Computed values

K–W pair (neutral atoms, isolated), lowest state found, head-on (180° c.m. scattering), c.m. energies by scalar-relativistic CCSD(T) (remark: not checked against measurements; lacks spin-orbit coupling, which matters here; less sure, as one determinant describes the pair poorly) -> minimum internuclear distance at a collision energy of 1 eV 2.198 Å
an isolated pair of neutral Li and Na atoms, lowest electronic state found, head-on collision, by centre-of-mass energy by scalar-relativistic Hartree-Fock (remark: not checked against measurements) -> minimum internuclear distance at a collision energy of 1 eV 2.014 Å, minimum internuclear distance at a collision energy of 3 eV 1.530 Å, minimum internuclear distance at a collision energy of 10 eV 1.069 Å, minimum internuclear distance at a collision energy of 30 eV 0.802 Å, minimum internuclear distance at a collision energy of 100 eV 0.557 Å, minimum internuclear distance at a collision energy of 300 eV 0.3323 Å
Kr–Pb pair (neutral atoms, isolated), lowest state found, head-on (180° c.m. scattering), c.m. energies by scalar-relativistic r2SCAN (remark: not checked against measurements) -> minimum internuclear distance at a collision energy of 300 eV 0.977 Å, minimum internuclear distance at a collision energy of 1000 eV 0.723 Å, minimum internuclear distance at a collision energy of 3000 eV 0.524 Å
Y–Ir pair (neutral atoms, isolated), lowest state found, head-on (180° c.m. scattering), c.m. energies by scalar-relativistic Hartree-Fock (remark: not checked against measurements) -> minimum internuclear distance at a collision energy of 300 eV 0.949 Å, minimum internuclear distance at a collision energy of 1000 eV 0.712 Å, minimum internuclear distance at a collision energy of 3000 eV 0.522 Å
Si–Ti pair (neutral atoms, isolated), lowest state found, head-on (180° c.m. scattering), c.m. energies by scalar-relativistic MP2 (remark: not checked against measurements; less sure, as one determinant describes the pair poorly) -> minimum internuclear distance at a collision energy of 100 eV 0.926 Å
an isolated pair of neutral I and Hg atoms, lowest electronic state found, head-on collision, by centre-of-mass energy by scalar-relativistic CCSD(T) (remark: not checked against measurements) -> minimum internuclear distance at a collision energy of 1 eV 2.248 Å, minimum internuclear distance at a collision energy of 3 eV 2.086 Å, minimum internuclear distance at a collision energy of 10 eV 1.845 Å, minimum internuclear distance at a collision energy of 30 eV 1.588 Å, minimum internuclear distance at a collision energy of 100 eV 1.298 Å, minimum internuclear distance at a collision energy of 300 eV 1.045 Å
Mn–Hg pair (neutral atoms, isolated), lowest state found, head-on (180° c.m. scattering), c.m. energies by scalar-relativistic PBE0 (remark: not checked against measurements) -> minimum internuclear distance at a collision energy of 1 eV 2.314 Å, minimum internuclear distance at a collision energy of 3 eV 2.044 Å, minimum internuclear distance at a collision energy of 10 eV 1.732 Å, minimum internuclear distance at a collision energy of 30 eV 1.444 Å, minimum internuclear distance at a collision energy of 100 eV 1.129 Å, minimum internuclear distance at a collision energy of 300 eV 0.879 Å
an isolated pair of neutral He and Cs atoms, lowest electronic state found, head-on collision, by centre-of-mass energy by scalar-relativistic PBE0 (remark: not checked against measurements) -> minimum internuclear distance at a collision energy of 1000 eV 0.294 Å, minimum internuclear distance at a collision energy of 3000 eV 0.170 Å